GGA-PBE gives W3H8 (Cmmm, orthorhombic) an average volume per atom of 8.3 A^3/atom.
WC predicts that NaI (Fm-3m) has a direction-averaged hole mass mh (harmonic mean) of 0.756 mₑ.
GGA-PBEsol predicts that Sc4InN5 (C2/m, monoclinic) (+1% biaxial strain in the (001) plane) has a direction-averaged hole mass mh (harmonic mean) of 0.561 mₑ, a strain energy per atom of 2.857 meV per atom and a ⟨σ∥⟩ (tension positive) of 4.106 GPa.
GFN1-xTB (tight binding) gives TiMoS4 (P-6m2) (remark: doubtful: it relaxed to a cell whose proportions differ from the given one's by over 8%) an average volume per atom of 17.6 A^3/atom.